Relaxed structures from a DFT study of interstitial Ni at the perfect 60° dislocation in Si (Fd-3m)

They can include metastable forms and reference structures, such as a clean host or a free molecule. Learned potentials proposed many of the starting structures, and made any amorphous part.

The defect in the dipole's cell (NiSi576), relaxed in r2SCAN:
577
Lattice="18.2425 -18.9558 -1.0481 21.6862 18.9558 0.6063 0 0 15.3992" pbc="T T T"
Si 23.826 -0.401 -0.187
Si 25.968 0.441 -0.203
Si 17.626 -2.759 -0.062
Si 19.828 -16.2 0.012
Si 22.112 -15.402 0.024
Si 22.259 -5.925 0.048
Si 15.476 -3.594 0.007
Si 22.104 -3.559 -0.035
Si 24.312 -2.739 -0.016
Si 15.489 -15.426 0.07
Si 15.641 -13.075 0.138
Si 22.277 -13.033 0.072
Si 24.55 -12.271 0.112
Si 17.847 -12.246 0.09
Si 17.892 -9.887 0.107
Si 24.594 -9.876 0.108
Si 20.102 -9.083 0.082
Si 13.498 -6.826 0.147
Si 20.048 -6.72 0.05
Si 26.841 -6.651 0.121
Si 15.64 -5.946 0.087
Si 29.091 -3.309 0.138
Si 11.295 -3.177 0.143
Si 13.54 -9.143 0.177
Si 26.85 -9.077 0.167
Si 29.093 -5.763 0.184
Si 11.341 -9.873 0.347
Si 10.889 -0.929 0.331
Si 31.532 -2.641 0.352
Si 9.126 -6.142 0.482
Si 38.782 -0.419 0.508
Si 32.226 -0.332 0.456
Si 34.497 0.399 0.522
Si 6.913 -6.789 0.603
Si 9.14 -3.857 0.587
Si 34.958 2.735 0.736
Si 4.985 -2.75 0.757
Si 30.808 3.836 0.901
Si 33.028 6.778 0.887
Si 5.428 -0.414 0.969
Si 7.704 0.308 1.038
Si 1.137 0.415 0.972
Si 30.817 6.123 1.002
Si 8.401 2.617 1.133
Si 28.601 9.86 1.14
Si 29.048 0.914 1.157
Si 28.648 3.164 1.332
Si 10.843 3.287 1.341
Si 10.843 5.74 1.296
Si 26.442 6.819 1.33
Si 13.087 9.056 1.314
Si 26.399 9.136 1.305
Si 24.299 13.069 1.347
Si 17.68 5.911 1.431
Si 24.3 5.936 1.392
Si 13.096 6.631 1.359
Si 19.891 6.71 1.429
Si 19.837 9.074 1.399
Si 15.344 9.857 1.374
Si 22.048 9.88 1.374
Si 22.092 12.241 1.393
Si 15.388 12.251 1.372
Si 17.66 13.023 1.41
Si 24.45 15.421 1.417
Si 15.625 2.725 1.494
Si 22.315 2.749 1.538
Si 17.834 3.546 1.513
Si 24.466 3.583 1.469
Si 17.82 15.394 1.458
Si 20.107 16.193 1.472
Si 13.974 -0.457 1.673
Si 20.539 -0.413 1.722
Si 27.183 -0.296 1.748
Si 16.113 0.388 1.661
Si 22.715 0.406 1.727
Si 18.762 -15.397 1.948
Si 18.755 -3.567 1.879
Si 25.541 -3.499 1.941
Si 14.374 -2.806 1.926
Si 20.938 -2.76 1.867
Si 16.525 -16.234 1.972
Si 18.932 -13.037 2.003
Si 21.171 -12.237 1.997
Si 21.22 -9.869 2.006
Si 16.796 -9.094 2.037
Si 23.458 -9.081 2.022
Si 16.737 -6.741 2.012
Si 23.419 -6.701 1.985
Si 18.921 -5.927 1.967
Si 25.653 -5.885 2.022
Si 12.361 -3.903 2.047
Si 27.782 -2.61 1.997
Si 14.579 -12.257 2.069
Si 14.612 -9.92 2.097
Si 27.974 -9.924 2.11
Si 30.227 -6.624 2.134
Si 12.433 -6.185 2.124
Si 32.516 -5.885 2.244
Si 10.236 -9.158 2.309
Si 32.633 -3.498 2.285
Si 34.979 -2.762 2.349
Si 31.168 0.705 2.28
Si 10.228 -6.859 2.369
Si 35.497 -0.43 2.442
Si 8.121 -2.952 2.547
Si 37.765 0.385 2.457
Si 5.865 -5.969 2.554
Si 5.935 -3.641 2.65
Si 33.963 3.613 2.677
Si 10.842 -0.896 2.776
Si 31.761 2.929 2.769
Si 34.061 5.945 2.778
Si 2.178 -0.397 2.899
Si 4.471 0.404 2.938
Si 8.564 -0.67 2.959
Si 4.956 2.74 2.995
Si 29.723 6.823 2.978
Si 29.701 9.126 3.038
Si 7.302 3.463 3.06
Si 7.422 5.854 3.093
Si 27.552 6.055 3.237
Si 9.71 6.596 3.197
Si 11.963 9.898 3.22
Si 25.31 9.937 3.224
Si 12.151 2.623 3.321
Si 14.289 5.874 3.305
Si 16.524 6.688 3.343
Si 23.194 6.729 3.316
Si 16.483 9.067 3.307
Si 23.137 9.084 3.293
Si 18.72 9.861 3.324
Si 18.769 12.231 3.334
Si 25.342 12.263 3.258
Si 21.009 13.032 3.33
Si 25.563 2.797 3.413
Si 14.399 3.492 3.383
Si 21.181 3.559 3.444
Si 27.648 3.732 3.357
Si 21.01 5.918 3.361
Si 21.179 15.394 3.389
Si 23.425 16.221 3.372
Si 12.689 0.305 3.502
Si 18.998 2.748 3.459
Si 17.221 -0.422 3.628
Si 19.385 0.401 3.619
Si 23.919 -0.392 3.675
Si 26.084 0.484 3.67
Si 22.107 -3.554 3.813
Si 17.634 -2.765 3.794
Si 24.321 -2.74 3.834
Si 19.827 -16.196 3.86
Si 15.471 -15.426 3.903
Si 22.109 -15.395 3.87
Si 22.275 -13.029 3.92
Si 17.844 -12.248 3.936
Si 20.102 -9.083 3.929
Si 20.049 -6.718 3.896
Si 15.64 -5.953 3.942
Si 22.262 -5.922 3.896
Si 15.487 -3.599 3.851
Si 11.217 -2.996 3.858
Si 15.634 -13.072 3.974
Si 24.547 -12.267 3.958
Si 17.89 -9.887 3.955
Si 24.593 -9.875 3.956
Si 26.848 -9.078 4.015
Si 13.511 -6.867 4.05
Si 26.837 -6.653 3.969
Si 29.087 -5.768 4.029
Si 29.076 -3.317 3.978
Si 13.544 -9.177 4.054
Si 11.339 -9.901 4.198
Si 31.499 -2.646 4.193
Si 32.054 -0.309 4.227
Si 9.135 -6.096 4.321
Si 34.395 0.41 4.329
Si 6.924 -6.764 4.448
Si 9.133 -3.797 4.413
Si 38.792 -0.426 4.374
Si 5.01 -2.751 4.622
Si 34.93 2.735 4.568
Si 33.02 6.747 4.738
Si 1.125 0.419 4.821
Si 30.819 3.778 4.781
Si 5.529 -0.425 4.859
Si 30.81 6.077 4.866
Si 7.875 0.287 4.976
Si 8.434 2.623 4.994
Si 28.605 9.881 4.99
Si 10.849 5.745 5.149
Si 26.428 6.862 5.128
Si 26.395 9.171 5.127
Si 10.858 3.295 5.199
Si 24.301 5.944 5.237
Si 13.1 6.633 5.21
Si 13.089 9.057 5.164
Si 15.345 9.855 5.224
Si 22.049 9.88 5.227
Si 15.39 12.246 5.223
Si 22.094 12.242 5.247
Si 24.305 13.064 5.21
Si 15.615 2.724 5.341
Si 28.721 2.996 5.305
Si 24.456 3.589 5.326
Si 17.677 5.907 5.283
Si 19.889 6.707 5.283
Si 19.837 9.073 5.251
Si 17.662 13.016 5.264
Si 17.824 15.384 5.317
Si 24.466 15.419 5.282
Si 20.107 16.188 5.327
Si 22.307 2.755 5.383
Si 17.831 3.54 5.364
Si 13.843 -0.502 5.496
Si 16.01 0.376 5.496
Si 22.71 0.411 5.543
Si 20.548 -0.413 5.553
Si 18.759 -3.569 5.732
Si 20.942 -2.76 5.717
Si 27.234 -0.33 5.658
Si 16.517 -16.226 5.808
Si 18.759 -15.399 5.793
Si 21.169 -12.239 5.847
Si 23.414 -6.706 5.835
Si 18.929 -5.927 5.817
Si 12.289 -3.736 5.81
Si 25.534 -3.512 5.793
Si 14.377 -2.81 5.763
Si 18.929 -13.037 5.852
Si 14.597 -12.267 5.922
Si 21.217 -9.871 5.856
Si 16.802 -9.091 5.887
Si 23.456 -9.086 5.872
Si 16.746 -6.737 5.862
Si 12.385 -6.061 5.939
Si 25.648 -5.895 5.873
Si 27.78 -2.648 5.854
Si 14.63 -9.943 5.955
Si 27.973 -9.922 5.959
Si 30.223 -6.623 5.982
Si 10.242 -9.145 6.147
Si 32.512 -5.884 6.087
Si 32.621 -3.497 6.126
Si 10.22 -6.842 6.207
Si 34.962 -2.767 6.196
Si 35.436 -0.431 6.254
Si 37.732 0.395 6.294
Si 31.374 0.646 6.256
Si 29.082 0.886 6.341
Si 5.881 -5.962 6.409
Si 8.182 -2.951 6.422
Si 5.979 -3.631 6.513
Si 34.01 3.629 6.54
Si 34.077 5.955 6.632
Si 2.161 -0.393 6.731
Si 4.434 0.416 6.748
Si 31.826 2.925 6.651
Si 4.954 2.746 6.836
Si 29.721 6.829 6.827
Si 8.765 -0.727 6.917
Si 7.301 3.478 6.9
Si 7.42 5.864 6.938
Si 29.708 9.133 6.883
Si 9.709 6.601 7.045
Si 27.584 3.899 7.124
Si 27.506 6.179 7.053
Si 23.143 9.085 7.144
Si 11.961 9.9 7.069
Si 25.328 9.911 7.087
Si 25.36 12.248 7.115
Si 12.153 2.592 7.18
Si 14.395 3.482 7.236
Si 14.285 5.867 7.157
Si 21.018 5.916 7.212
Si 16.519 6.684 7.194
Si 23.203 6.731 7.168
Si 16.481 9.064 7.158
Si 18.717 9.857 7.175
Si 18.766 12.226 7.187
Si 21.004 13.03 7.182
Si 21.171 15.392 7.242
Si 23.411 16.225 7.216
Si 19 2.747 7.31
Si 25.571 2.795 7.251
Si 21.185 3.555 7.298
Si 17.221 -0.418 7.445
Si 12.752 0.278 7.425
Si 23.814 -0.403 7.509
Si 19.398 0.4 7.452
Si 25.952 0.439 7.488
Si 17.626 -2.76 7.638
Si 19.826 -16.199 7.709
Si 22.111 -15.403 7.721
Si 20.05 -6.717 7.749
Si 22.26 -5.923 7.747
Si 15.476 -3.595 7.706
Si 22.104 -3.558 7.663
Si 24.311 -2.739 7.682
Si 15.521 -15.393 7.757
Si 15.654 -13.052 7.832
Si 22.275 -13.034 7.77
Si 24.548 -12.273 7.81
Si 17.857 -12.232 7.787
Si 17.897 -9.877 7.806
Si 24.592 -9.879 7.807
Si 20.106 -9.078 7.781
Si 13.498 -6.83 7.845
Si 26.835 -6.659 7.82
Si 15.64 -5.948 7.786
Si 29.079 -3.327 7.835
Si 11.295 -3.178 7.843
Si 13.541 -9.147 7.875
Si 26.847 -9.082 7.866
Si 29.085 -5.774 7.883
Si 11.342 -9.88 8.044
Si 10.889 -0.929 8.03
Si 31.508 -2.668 8.051
Si 9.127 -6.143 8.182
Si 32.173 -0.38 8.175
Si 38.779 -0.412 8.219
Si 34.504 0.437 8.207
Si 6.913 -6.789 8.304
Si 9.141 -3.857 8.287
Si 35.004 2.763 8.419
Si 4.986 -2.749 8.456
Si 30.832 3.799 8.63
Si 33.031 6.77 8.582
Si 5.43 -0.413 8.669
Si 7.705 0.308 8.738
Si 1.136 0.414 8.675
Si 30.826 6.095 8.713
Si 28.969 0.932 8.759
Si 8.4 2.617 8.832
Si 28.601 9.86 8.842
Si 28.65 3.181 9.033
Si 10.843 3.287 9.04
Si 10.842 5.74 8.995
Si 26.444 6.815 9.036
Si 13.086 9.055 9.013
Si 26.4 9.134 9.007
Si 24.3 13.068 9.049
Si 17.679 5.91 9.131
Si 24.301 5.936 9.093
Si 13.095 6.63 9.058
Si 19.891 6.709 9.129
Si 19.837 9.072 9.099
Si 15.343 9.856 9.073
Si 22.048 9.879 9.075
Si 22.093 12.239 9.095
Si 15.386 12.25 9.07
Si 17.658 13.021 9.114
Si 24.452 15.419 9.118
Si 15.625 2.724 9.194
Si 22.316 2.749 9.239
Si 17.834 3.545 9.213
Si 24.467 3.583 9.171
Si 17.817 15.392 9.169
Si 20.104 16.198 9.179
Si 13.975 -0.458 9.373
Si 20.54 -0.412 9.424
Si 27.16 -0.308 9.44
Si 16.114 0.388 9.361
Si 22.718 0.406 9.431
Si 18.772 -15.385 9.646
Si 18.755 -3.566 9.579
Si 25.537 -3.501 9.64
Si 14.374 -2.807 9.626
Si 20.94 -2.759 9.567
Si 16.535 -16.203 9.67
Si 18.938 -13.026 9.702
Si 21.175 -12.232 9.696
Si 21.222 -9.865 9.706
Si 16.797 -9.093 9.737
Si 23.459 -9.08 9.722
Si 16.737 -6.741 9.712
Si 23.418 -6.7 9.684
Si 18.922 -5.926 9.667
Si 25.651 -5.887 9.721
Si 12.362 -3.905 9.747
Si 27.777 -2.619 9.694
Si 14.58 -12.258 9.768
Si 14.612 -9.921 9.796
Si 27.972 -9.928 9.81
Si 30.221 -6.631 9.833
Si 12.434 -6.188 9.823
Si 32.511 -5.892 9.943
Si 10.238 -9.163 10.007
Si 32.619 -3.509 9.985
Si 34.96 -2.755 10.05
Si 30.945 0.646 10.021
Si 10.229 -6.863 10.067
Si 35.479 -0.42 10.142
Ni 33.191 0.555 10.145
Si 8.122 -2.952 10.247
Si 37.751 0.429 10.15
Si 5.864 -5.967 10.252
Si 5.936 -3.64 10.348
Si 33.99 3.597 10.371
Si 10.843 -0.897 10.476
Si 31.797 2.834 10.484
Si 34.06 5.937 10.474
Si 2.181 -0.397 10.599
Si 4.472 0.404 10.637
Si 8.565 -0.67 10.659
Si 4.953 2.741 10.694
Si 29.727 6.817 10.677
Si 29.702 9.122 10.737
Si 7.3 3.462 10.759
Si 7.42 5.853 10.792
Si 27.559 6.043 10.941
Si 9.709 6.594 10.896
Si 11.96 9.894 10.919
Si 25.31 9.935 10.925
Si 12.151 2.623 11.021
Si 14.288 5.874 11.004
Si 16.523 6.689 11.043
Si 23.194 6.727 11.017
Si 16.482 9.068 11.007
Si 23.138 9.082 10.993
Si 18.72 9.858 11.024
Si 18.769 12.227 11.034
Si 25.343 12.261 10.959
Si 21.009 13.031 11.03
Si 25.566 2.797 11.114
Si 14.398 3.492 11.082
Si 21.18 3.558 11.144
Si 27.657 3.716 11.072
Si 21.01 5.917 11.061
Si 21.18 15.394 11.089
Si 23.426 16.221 11.071
Si 12.689 0.304 11.201
Si 18.997 2.748 11.159
Si 17.222 -0.423 11.328
Si 19.386 0.401 11.32
Si 23.929 -0.39 11.379
Si 26.098 0.488 11.379
Si 22.109 -3.551 11.513
Si 17.634 -2.765 11.494
Si 24.323 -2.738 11.536
Si 19.825 -16.195 11.56
Si 15.514 -15.382 11.613
Si 22.106 -15.396 11.571
Si 22.273 -13.03 11.62
Si 17.858 -12.23 11.637
Si 20.108 -9.075 11.63
Si 20.052 -6.713 11.596
Si 15.64 -5.954 11.642
Si 22.265 -5.918 11.596
Si 15.487 -3.6 11.551
Si 11.218 -2.997 11.556
Si 15.652 -13.04 11.678
Si 24.546 -12.27 11.658
Si 17.897 -9.875 11.656
Si 24.59 -9.878 11.656
Si 26.844 -9.084 11.715
Si 13.511 -6.869 11.75
Si 26.83 -6.663 11.669
Si 29.076 -5.783 11.729
Si 29.059 -3.342 11.678
Si 13.545 -9.179 11.755
Si 11.34 -9.906 11.898
Si 31.463 -2.683 11.891
Si 31.955 -0.36 11.898
Si 9.136 -6.097 12.02
Si 6.923 -6.761 12.145
Si 9.133 -3.799 12.112
Si 38.784 -0.416 12.055
Si 34.444 0.495 12.054
Si 5.011 -2.75 12.322
Si 34.987 2.8 12.289
Si 33.022 6.741 12.437
Si 1.121 0.421 12.515
Si 30.837 3.758 12.466
Si 5.53 -0.425 12.559
Si 30.815 6.062 12.559
Si 7.875 0.287 12.676
Si 8.433 2.623 12.693
Si 28.604 9.885 12.684
Si 10.848 5.744 12.849
Si 26.431 6.855 12.828
Si 26.397 9.166 12.826
Si 10.858 3.295 12.899
Si 24.301 5.942 12.937
Si 13.099 6.632 12.91
Si 13.088 9.056 12.864
Si 15.344 9.855 12.924
Si 22.049 9.879 12.926
Si 15.388 12.246 12.922
Si 22.095 12.24 12.945
Si 24.306 13.064 12.909
Si 15.614 2.724 13.041
Si 28.742 2.973 13.018
Si 24.455 3.587 13.026
Si 17.676 5.907 12.982
Si 19.889 6.706 12.982
Si 19.837 9.072 12.951
Si 17.66 13.016 12.96
Si 17.822 15.384 13.005
Si 24.467 15.419 12.98
Si 20.104 16.195 13.019
Si 22.307 2.754 13.082
Si 17.83 3.54 13.063
Si 13.843 -0.502 13.196
Si 16.01 0.376 13.196
Si 22.716 0.411 13.246
Si 20.553 -0.413 13.255
Si 18.761 -3.568 13.433
Si 20.943 -2.76 13.417
Si 27.261 -0.321 13.371
Si 16.519 -16.225 13.519
Si 18.76 -15.399 13.498
Si 21.169 -12.239 13.549
Si 23.415 -6.705 13.536
Si 18.931 -5.926 13.518
Si 12.289 -3.736 13.51
Si 25.537 -3.51 13.495
Si 14.377 -2.81 13.463
Si 18.93 -13.037 13.554
Si 14.601 -12.262 13.629
Si 21.218 -9.87 13.557
Si 16.804 -9.088 13.589
Si 23.456 -9.085 13.573
Si 16.747 -6.735 13.563
Si 12.385 -6.061 13.639
Si 25.649 -5.893 13.574
Si 27.783 -2.645 13.556
Si 14.632 -9.939 13.659
Si 27.973 -9.922 13.66
Si 30.223 -6.622 13.683
Si 10.242 -9.146 13.846
Si 32.512 -5.882 13.79
Si 32.621 -3.494 13.822
Si 10.22 -6.843 13.906
Si 34.964 -2.765 13.88
Si 35.441 -0.429 13.95
Si 31.388 0.649 13.927
Si 37.735 0.397 13.98
Si 5.881 -5.962 14.108
Si 8.182 -2.951 14.121
Si 29.107 0.876 14.113
Si 5.979 -3.631 14.213
Si 31.836 2.931 14.342
Si 34.017 3.646 14.251
Si 34.079 5.967 14.34
Si 2.159 -0.392 14.426
Si 4.432 0.416 14.446
Si 4.953 2.746 14.536
Si 29.717 6.836 14.51
Si 8.765 -0.727 14.616
Si 7.3 3.477 14.6
Si 7.419 5.864 14.638
Si 29.705 9.138 14.575
Si 9.709 6.601 14.745
Si 27.588 3.887 14.822
Si 27.509 6.17 14.754
Si 23.143 9.085 14.843
Si 11.962 9.9 14.769
Si 25.327 9.911 14.783
Si 25.36 12.248 14.813
Si 12.153 2.592 14.88
Si 25.572 2.793 14.949
Si 14.395 3.482 14.936
Si 14.284 5.867 14.857
Si 21.018 5.916 14.911
Si 16.519 6.685 14.894
Si 23.202 6.731 14.866
Si 16.48 9.064 14.858
Si 18.717 9.858 14.874
Si 18.766 12.227 14.883
Si 21.004 13.031 14.877
Si 21.171 15.393 14.933
Si 23.411 16.226 14.912
Si 19 2.748 15.009
Si 21.184 3.555 14.997
Si 17.221 -0.418 15.143
Si 12.751 0.278 15.124
Si 19.397 0.4 15.15
